DFT results

* Dy2FeN3 (Immm): DFT-PBEsol shear modulus 126 GPa, Young's modulus 312 GPa
* W2Mo (Fmmm): DFT-r2SCAN shear modulus 151 GPa, Young's modulus 388 GPa
* Sr7Nb6O21 (R-3): r2SCAN+rVV10 shear modulus 76 GPa, Young's modulus 195 GPa
* Zr3AsTe3 (P6_3/m): DFT-PBEsol shear modulus 33 GPa, Young's modulus 83 GPa